DFT results

amorphous In-Ga-Zn oxide (In:Ga:Zn = 2:3:1), H atom (neighbours Ga at 1.53 Å (which has 3 O); nearest O at 2.55 and 2.57 Å) at interstitial H (charge -1; as H on metal; nearest metals Ga at 1.5 Å, Ga at 2.4 Å, Ga at 2.8 Å, Ga at 3.1 Å and Ga at 3.3 Å) / HSE06 on r2SCAN geometries (remark: such values missed their lab check, which had only other elements; a learned potential made the glass; usually not the lowest form at this charge; includes a lasting rearrangement of the glass) / ²H QCC (C_Q): 0.084 MHz / quadrupolar asymmetry parameter η_Q: 0.11
amorphous gallium zinc oxide with an atomic Ga:Zn ratio of 1:1, H atom (of a hydroxyl; nearest O at 0.983 and 1.71 Å; its O has Ga at 1.93 Å (which has 5 O), Zn at 2.02 Å (5 O), Zn at 2.14 Å (4 O)) at interstitial H (charge +1; as a hydroxyl; nearest metals Zn at 2.3 Å, Ga at 2.6 Å, Ga at 2.6 Å, Zn at 2.6 Å and Zn at 2.7 Å) / DFT-r2SCAN (remark: such values missed their lab check, which had only other elements; a learned potential made the glass) / ²H QCC (C_Q): 0.227 MHz / quadrupolar asymmetry parameter η_Q: 0.06
amorphous indium gallium oxide with an atomic In:Ga ratio of 2:1, H atom (neighbours In at 1.94 Å (which has 5 O), In at 1.97 Å (5 O); nearest O at 2.60 and 2.70 Å) at an O vacancy holding two H (charge +2; as one H on metal and a hydroxyl; the missing O was bonded to 4 In; nearest metals In at 2.1 Å, In at 2.2 Å, In at 2.5 Å, In at 2.6 Å and Ga at 3.6 Å) / HSE06 on r2SCAN geometries (remark: such values missed their lab check, which had only other elements; a learned potential made the glass) / ²H QCC (C_Q): -0.032 MHz / quadrupolar asymmetry parameter η_Q: 0.87